Computed values

diffusion of the Al vacancy along the coincidence interface of Al3Sc(111) with N-terminated wurtzite AlN(000-1), matched at 4:13 surface cells, rotated by 13.9°, AlN strained by 3.2% and 3.2%
functional: GGA-PBEsol
remark: the same calculation in r2SCAN missed its lab check; an idealized interface
[10-1] migration barrier: 0.94 eV
[-12-1] migration barrier: 0.98 eV
lowest activation energy for migration along the boundary minus that in the bulk: -0.05 eV
migration barrier in the easiest direction minus the bulk's, plus the segregation energy: -0.81 eV

gas-phase oxygen transfer Ir(Me-amd)(CO) + N2O → IrO(Me-amd)(CO) + N2, Me-amd: N,N'-dimethylacetamidinate
functional: transition-state theory with Eckart tunneling on ωB97M-V//ωB97X-D3(BJ)
remark: this method missed its lab check on rates; needs a change of spin, so may be far slower; strong spin-orbit coupling is left out; a far lower saddle may exist
base-10 logarithm of the bimolecular rate constant in cm³ molecule⁻¹ s⁻¹ for the singlet path at 100 °C in the high-pressure limit: -15.0
base-10 logarithm of the bimolecular rate constant in cm³ molecule⁻¹ s⁻¹ for the singlet path at 200 °C in the high-pressure limit: -14.9
base-10 logarithm of the bimolecular rate constant in cm³ molecule⁻¹ s⁻¹ for the singlet path at 300 °C in the high-pressure limit: -14.8
base-10 logarithm of the bimolecular rate constant in cm³ molecule⁻¹ s⁻¹ for the singlet path at 400 °C in the high-pressure limit: -14.7